DFT results

| Formula | Symmetry | Theory | Result |
|---|---|---|---|
| La2LuNi9 | R-3m | SevenNet-0 (machine-learned potential) | elastic stiffness constant C$_{44}$ 32.85 GPa; ν$_{VRH}$ 0.362; polycrystalline longitudinal elastic wave velocity v$_l$ 4.292 km/s; aggregate shear-wave velocity V$_S$ 1.996 km/s; Debye temperature derived from elastic moduli 272.7 K |
| Y$_4$Zn$_2$Al | R-3m, No. 166 | MACE-MPA-0 (machine-learned potential) | elastic stiffness constant C$_{44}$ 23.62 GPa; ν$_{VRH}$ 0.312; polycrystalline longitudinal elastic wave velocity v$_l$ 4.085 km/s; aggregate shear-wave velocity V$_S$ 2.136 km/s; Debye temperature derived from elastic moduli 242.2 K |
| YAgCuPb | F-43m | vdW-DF3-opt1 | elastic stiffness constant C$_{44}$ 35.49 GPa; ν$_{VRH}$ 0.396 |
| Sc3CoMn2 | P4/mmm | PET-OMat-S (machine-learned potential) | elastic stiffness constant C$_{44}$ 56.51 GPa; ν$_{VRH}$ 0.224; polycrystalline longitudinal elastic wave velocity v$_l$ 4.643 km/s; aggregate shear-wave velocity V$_S$ 2.769 km/s; Debye temperature derived from elastic moduli 357.4 K |
| YMnRuGe$_2$ | I-4m2, No. 119 | MACE-MPA-0 (machine-learned potential) | elastic stiffness constant C$_{44}$ 66.69 GPa; ν$_{VRH}$ 0.311; polycrystalline longitudinal elastic wave velocity v$_l$ 5.128 km/s; aggregate shear-wave velocity V$_S$ 2.685 km/s; Debye temperature derived from elastic moduli 344.3 K |
| chalcopyrite AuInTe$_2$ | - | PBEsol | elastic stiffness constant C$_{44}$ 22.61 GPa; ν$_{VRH}$ 0.357; polycrystalline longitudinal elastic wave velocity v$_l$ 3.150 km/s; aggregate shear-wave velocity V$_S$ 1.486 km/s; Debye temperature derived from elastic moduli 155.8 K |
| PdNi$_6$Ge$_4$ | P3m1, No. 156 | MACE-MPA-0 (machine-learned potential) | elastic stiffness constant C$_{44}$ 25.19 GPa; ν$_{VRH}$ 0.413; polycrystalline longitudinal elastic wave velocity v$_l$ 4.529 km/s; aggregate shear-wave velocity V$_S$ 1.745 km/s; Debye temperature derived from elastic moduli 248.4 K |
| Cd$_7$HgSe$_7$Te | P3m1, No. 156 | PET-OMat-S (machine-learned potential) | elastic stiffness constant C$_{44}$ 13.24 GPa; ν$_{VRH}$ 0.340; polycrystalline longitudinal elastic wave velocity v$_l$ 3.318 km/s; aggregate shear-wave velocity V$_S$ 1.634 km/s; Debye temperature derived from elastic moduli 174.3 K |